Crystal & Space group & Case & Method & Surface formation energy [J/m^2] \\
\hline
TbBS3 & Pna21 & (010) surface & DFT (r2SCAN) & 0.6 \\
La2Pt2Cd & P4/mbm & (100) surface & DFT-PBE & 0.9 \\
cesium rhodium arsenide CsRh$_2$As$_2$ & I4/mmm & (001) surface & DFT-PBE & 0.2 \\
Ba$_3$Pd$_2$Au$_2$ intermetallic & Immm & (001) surface & DFT (r2SCAN) & 0.3 \\
Mg$_2$Ga intermetallic & I4/mcm & (101) surface & DFT (r2SCAN) & 0.7 \\
copper zinc telluride CuZn$_2$Te$_3$ & Cmc2$_1$ & (010) surface & DFT-PBE & 0.2 \\
cadmium iodide CdI & C2/m & (001) surface & r2SCAN+D4 & 0.1 \\
LiPdIn$_2$ intermetallic & Fm$\bar{3}$m & (331) surface & r2SCAN+rVV10 & 1.0 \\